First-principles data

formula & space group & system & theory & remark & ΔE$_{f}$ [eV per atom] \\
\hline
Nb$_{3}$V$_{2}$Ru$_{3}$ & Amm2, No. 38 & - & r2SCAN meta-GGA & - & -0.29 \\
ZrHfS3Te & Cm & - & TM & doubtful: it includes the strain energy of another functional's geometry & -1.46 \\
Mg$_{4}$GaSn & P4/mmm, No. 123 & - & HSE06 hybrid DFT & doubtful: it includes the strain energy of another functional's geometry & -0.15 \\
ZrVO$_{4}$F & C2/m, No. 12 & - & WC & doubtful: it includes the strain energy of another functional's geometry & -3.00 \\
Cu8Ge & I4/mmm & - & PET-OMat-S (machine-learned potential) & - & 0.00 \\
Nb3MoCu2Al6 & P3m1 & - & OFR2 & doubtful: it includes the strain energy of another functional's geometry & -0.39 \\
Mn3Fe4 & C2/m & - & HSE06 hybrid DFT & doubtful: it includes the strain energy of another functional's geometry & 0.69 \\
Ta3NbPt12 & Fmm2 & - & HSE06 hybrid DFT & doubtful: it includes the strain energy of another functional's geometry & -0.86 \\
CdSn$_{3}$Se$_{4}$ & R$\bar{3}$m, No. 166 & - & PET-OMat-S (machine-learned potential) & - & -0.45 \\
Hf$_{2}$Ta$_{2}$V$_{3}$C$_{7}$ & R3m, No. 160 & - & MACE-MPA-0 (machine-learned potential) & - & -0.63 \\
HfZrAg & I4mm, No. 107 & - & r2SCAN+D3(BJ)-ATM+SOC & doubtful: it includes the strain energy of another functional's geometry & -0.11 \\
MnTe$_{4}$ & P4/mcc, No. 124 & - & DFT (PBEsol) & not the ground state & 0.06 \\
Ni5Pd3Cu4Sn4 & Pmmm & - & MS1 & doubtful: it includes the strain energy of another functional's geometry & -0.19 \\
CoRhAs$_{2}$P$_{2}$ & Pc, No. 7 & - & r2SCAN meta-GGA & - & -0.53 \\
Mg$_{8}$CuAuO$_{10}$ & P4/m, No. 83 & - & DFT (PBEsol) & - & -2.22 \\
LaYS$_{2}$ & R$\bar{3}$m, No. 166 & - & rev-vdW-DF2 & doubtful: it includes the strain energy of another functional's geometry & -2.28 \\
Au$_{2}$In$_{2}$SnBi & R3m, No. 160 & - & HSE06 hybrid DFT & doubtful: it includes the strain energy of another functional's geometry & -0.14 \\
V$_{2}$Te$_{3}$ & R$\bar{3}$, No. 148 & - & PET-OMat-S (machine-learned potential) & not the ground state & -0.31 \\
Fe$_{3}$Co$_{2}$NiGe$_{3}$ & Amm2, No. 38 & - & HSE06 hybrid DFT & doubtful: it includes the strain energy of another functional's geometry & -0.05 \\
Ti$_{5}$RuFe$_{4}$ & P4/mmm, No. 123 & - & r2SCAN meta-GGA & - & -0.35 \\
MgTiIrPt & I-4m2 & - & SevenNet-l3i5 (machine-learned potential) & - & -0.83 \\
Sc$_{3}$RhIn$_{3}$Sn$_{2}$ & P$\bar{6}$2m, No. 189 & - & TM & doubtful: it includes the strain energy of another functional's geometry & -0.61 \\
CaScSe$_{2}$ & R$\bar{3}$m, No. 166 & - & MACE-MPA-0 (machine-learned potential) & - & -1.78 \\
ThPd$_{2}$Ge$_{2}$ & I4/mmm, No. 139 & - & r2SCAN meta-GGA & - & -0.85 \\
Ba3Mg4Au4 & Immm & - & DFT-LDA & doubtful: it includes the strain energy of another functional's geometry & -0.56 \\
GaGeS$_{3}$ & P$\bar{3}$1m, No. 162 & - & rev-vdW-DF2 & - & -0.50 \\
TaCoTe$_{2}$ & P2$_{1}$/c, No. 14 & free-standing 2D crystal, 1 layer & rVV10 & - & -0.15 \\
Pt$_{2}$Ni$_{3}$Si$_{2}$ & C2/m, No. 12 & - & DFT (PBEsol) & - & -0.58 \\
Zr2TeSe & Pmc21 & - & SevenNet-0 (machine-learned potential) & - & -0.98 \\
Sc3Pd2Ga4 & P-6 & - & optB88-vdW & doubtful: it includes the strain energy of another functional's geometry & -0.78 \\
Ca$_{2}$Cu$_{8}$SbAs$_{3}$ & Amm2, No. 38 & - & r2SCAN meta-GGA & - & -0.38 \\
Mg$_{3}$Y$_{3}$CuZn$_{2}$ & P$\bar{6}$2m, No. 189 & - & r2SCAN-L & doubtful: it includes the strain energy of another functional's geometry & -0.29 \\